cubic gallium(III) antimonide in Pa-3, No. 205 / r2SCAN / volume: 26.5 Å³/atom